compound & symmetry & case & theory & remark & result \\
\hline
Mg$_4$HgS$_5$ & R3m & - & r²SCAN & without LO-TO splitting & highest zone-center phonon 406 cm-1 \\
BaCuP & P6$_3$/mmc & conduction electrons & HSE06 + spin-orbit coupling & - & highest power factor over relaxation time (300 K) 6.7 ×10¹⁰ W/(m K² s); highest power factor over relaxation time (600 K) 18 ×10¹⁰ W/(m K² s); highest power factor over relaxation time (900 K) 33 ×10¹⁰ W/(m K² s) \\
CaZnCoF$_6$ & P-31c & - & r2SCAN+U & - & magnetic moment 0.3 μB/atom \\
δ-Lu$_6$UO$_{12}$ & - & - & r²SCAN & - & rms displacement along one axis at 298 K (Lu) 0.067 Å; rms displacement along one axis at 298 K (U) 0.054 Å; rms displacement along one axis at 298 K (O) 0.083 Å \\
Mg$_3$Ti$_2$O$_7$ & Cmc2$_1$ & - & r²SCAN & - & largest shear thickness coupling k2 28.5 %; largest clamped film e31f 3.77 C/m²; largest harvesting figure 27.3 GPa \\
BiBO$_3$ & P2/c & - & r²SCAN & has imaginary modes; without LO-TO splitting & highest zone-center phonon 1270 cm-1 \\
Ge$_8$Te$_7$Se & R3m & p-type carriers & HSE06 + spin-orbit coupling & - & Seebeck coefficient at 600 K (doping 1e+18 per cm³) 539 μV/K; Seebeck coefficient at 600 K (doping 1e+19 per cm³) 383 μV/K; Seebeck coefficient at 600 K (doping 1e+20 per cm³) 195 μV/K; Seebeck coefficient at 600 K (doping 1e+21 per cm³) 53 μV/K \\
Ag$_2$ZnSiS$_4$ & Pc & - & r²SCAN & signs depend on the cell's orientation & Pockels coefficient (r13) -0.54 pm/V; Pockels coefficient (r42) 0.54 pm/V; Pockels coefficient (r51) -0.34 pm/V; Pockels coefficient (r33) 0.32 pm/V \\
HfTi$_2$N$_3$ & Immm & - & r²SCAN & - & superconducting gap 1.8 meV; gap spread 45 %; London penetration depth 38 nm; coherence length 46 nm; Sommerfeld coefficient with phonon enhancement 10 mJ/(K² mol of formula units); states of both spins at Fermi level 0.40 per eV per atom \\
CaMnOSe & Cmc2$_1$ & - & r2SCAN and HSE06 & signs depend on the cell's orientation & piezoelectric stress coefficient (e15) -0.27 C/m²; piezoelectric stress coefficient (e24) -0.34 C/m²; piezoelectric stress coefficient (e31) -0.15 C/m²; piezoelectric stress coefficient (e32) -0.25 C/m²; piezoelectric stress coefficient (e33) 0.15 C/m² \\
SbSeS$_5$ & P1 & - & r2SCAN and r2SCAN+rVV10 & signs depend on the cell's orientation & Pockels coefficient (r32) -3.37 pm/V; Pockels coefficient (r53) 3.17 pm/V; Pockels coefficient (r41) 2.91 pm/V; Pockels coefficient (r11) 2.08 pm/V; Pockels coefficient (r21) 2.00 pm/V; Pockels coefficient (r52) 1.84 pm/V \\
ScIn$_2$S$_4$ & Imma & - & r²SCAN & - & mean on site force constant (Sc) 110 N/m; mean on site force constant (In) 104 N/m; mean on site force constant (S) 93 N/m \\
CaB4O7 & Pmn21 & - & r²SCAN & - & rms displacement at 298 K (Ca, a) 0.091 Å; rms displacement at 298 K (Ca, b) 0.104 Å; rms displacement at 298 K (Ca, c) 0.085 Å; rms displacement at 298 K (B, a) 0.058 Å; rms displacement at 298 K (B, b) 0.059 Å; rms displacement at 298 K (B, c) 0.058 Å \\
Zn2TeSe & Cm & at 600 K & r2SCAN+rVV10 & - & lattice thermal conductivity (a) 4.5 W/(m K); lattice thermal conductivity (b) 5.0 W/(m K); lattice thermal conductivity (c) 4.7 W/(m K) \\
MnAlGe & Pnma & - & r²SCAN & - & highest phonon frequency 343 cm-1; mean phonon frequency 193 cm-1; Debye temperature of the mean phonon frequency 371 K; widest phonon gap 0 cm-1; zero point energy 35.9 meV/atom; isochoric specific heat at 298 K 0.447 J/(g K) \\
CaIn$_2$As$_2$ & R-3m & 600 K & r2SCAN+rVV10 & - & median free path (heat carriers) 20 nm; median speed (heat carriers) 2.0 km/s; median lifetime (heat carriers) 9.9 ps \\
6H-Ba$_3$NiRu$_2$O$_9$ & - & 300 K & r2SCAN+U & - & median free path (heat carriers) 25 nm; median speed (heat carriers) 2.7 km/s; median lifetime (heat carriers) 9.4 ps \\
LuWO$_4$Cl & P-1 & conduction electrons & r2SCAN + spin-orbit coupling & - & Seebeck coefficient at 300 K (doping 1e+18 per cm³) -568 μV/K; Seebeck coefficient at 300 K (doping 1e+19 per cm³) -370 μV/K; Seebeck coefficient at 300 K (doping 1e+20 per cm³) -184 μV/K; Seebeck coefficient at 300 K (doping 1e+21 per cm³) -62 μV/K \\
NiP & Cmc2$_1$ & Ni 2p level, reference: NiAl, in space group 221 & r²SCAN & - & binding energy from the Fermi level 853.30 eV; binding energy shift 0.50 eV; initial state part of the shift 0.65 eV; screening part of the shift -0.14 eV \\
DyCuGe & P63mc & electrons & HSE & - & Seebeck coefficient at 600 K (doping 1e+18 per cm³) -31 μV/K; Seebeck coefficient at 600 K (doping 1e+19 per cm³) -31 μV/K; Seebeck coefficient at 600 K (doping 1e+20 per cm³) -32 μV/K; Seebeck coefficient at 600 K (doping 1e+21 per cm³) -30 μV/K \\
Zn$_2$GeF$_8$ & C2/m & - & r²SCAN & - & static dielectric constant 9 \\
CaCu3O4 & Cmmm & at 300 K & r²SCAN & - & median speed (heat carriers along the best direction) 3.2 km/s; median lifetime (heat carriers along the best direction) 2.2 ps \\
InSnTe & R-3m & 300 K & r2SCAN+rVV10 & - & median free path (heat carriers) 79 nm; median speed (heat carriers) 1.5 km/s; median lifetime (heat carriers) 50 ps \\
BaZn$_2$As$_2$ & P-3m1 & - & r²SCAN & without LO-TO splitting & highest zone-center phonon 187 cm-1 \\